Computed values

Si-O bond breaking by H₂O₂(aq), without O-O scission, in SiO₂ modeled as a Si(OH)₃-OSiH₃ cluster, associative alternative to the lowest reaction path identified, at 1 M etchant with 3 more explicit waters by ωB97M-V/SMD//B3LYP-D4 (remark: this method missed its lab check) → activation free energy at 25 °C (largest rise from the reactants or any earlier minimum) 96.0 kJ mol⁻¹
gas-phase silylation WH2Cp2 + SiH4 → WH(SiH3)Cp2 + H2 by PBE0-D3(BJ)//ωB97X-D3(BJ) (remark: not checked against measurements) → reaction enthalpy ΔH_r (298 K) -26.2 kJ mol⁻¹
perovskite SrTiO₃ with 1 Mg and 2 Nb both substituting for Ti per 4 formula units, lowest-energy configuration found, zero stress, space group P1 by DD-PBE0 on r2SCAN+rVV10 geometries (remark: not checked against measurements) → calculated E_gap 3.59 eV
fluorinated α-Al₂O₃ (0001) surface with an F coverage of 10.2 nm⁻², reaction Al* + 3 F* + 2 Hacac(g) → Al vacancy + AlF(acac)2(g) + 2 HF(g) at a top Al atom (originally bonded to 3 F and 3 O), reconstructed surface, 1.37 nm² cell by HSE06-D3(BJ)//r2SCAN+rVV10 (remark: r2SCAN+rVV10 missed its lab check on which materials etch; the starting site has a lower form; the surface has many rebuilt forms, and lower ones may exist) → overall reaction energy per removed atom 3.44 eV